cadmium tantalum nitride (Cd2TaN3) (space group No. 36) was studied in r2SCAN, where its average volume per atom equals 15.5 Å^3/atom.

Within r2SCAN, RbZnP (space group P63/mmc) is found to have an average volume per atom of 26.0 Å^3/atom.

Within PET-OMat-S (machine-learned potential), TiRh2Si (space group I4/mmm) is found to have an enthalpy of formation of -0.88 eV per atom.

ErIrSi3 (space group I4mm) was studied in PBEsol, where its density of electronic states g(E) within roughly 0.4 eV on either side of the Fermi level equals 1.316 states/eV per atom, its spin polarisation of the electronic states near the Fermi level equals -79.30 % and its largest atomic spin magnetic moment equals 2.471 μ_B.

Within PBEsol, the Cr-Ir compound CrIr3 (space group No. 221) is found to have an average volume per atom of 13.5 Å^3/atom.

Within mTASK, Cu3AsSe2S2 (space group No. 35) (1 + 1 superlattice) is found to have a density of electronic states g(E) within roughly 0.4 eV on either side of the Fermi level of 0.342 states/eV per atom.

Within optB88-vdW, Ba2ZrNbO6 (space group P4/mmm) (1 + 1 superlattice) is found to have a calculated band gap of 0.00 eV.

Within PBEsol, LiLa2AuO2TeS (space group No. 25) (1 + 1 superlattice) is found to have a calculated band gap of 1.11 eV.